unsupported 6-cation-layer (111) slab cleaved from ferroelectric o-ZrO2 (Pca21), polar axis c, 1 × (OH⁻ on +P face, H⁺ on −P face) per 46 Å² cell, 2 Al on Zr sites and 1 O vacancy per cell, dopants in the outermost cation plane on the negative side
functional: one-shot HSE06 on r2SCAN+rVV10 orbitals and geometries
remark: not checked against measurements; includes a lasting rearrangement of the host
energy of solution with corundum consumed and monoclinic ZrO2 released: 0.596 eV per Al